Simulation summary

reduced-density amorphous InGaZnO4 (ρ = 4.75 g cm⁻³), O atom (bonded to 2 In and 1 Zn; 3.71 Å from the defect) at interstitial H (charge +1; as a hydroxyl; nearest metals Ga at 2.5 Å, In at 2.8 Å, In at 2.9 Å, In at 3.0 Å and In at 3.0 Å); LAK on r2SCAN geometries (remark: such values missed their lab check; a learned potential made the glass; includes a lasting rearrangement of the glass; the sign means little, as η is near 1); ¹⁷O QCC (C_Q): -3.71 MHz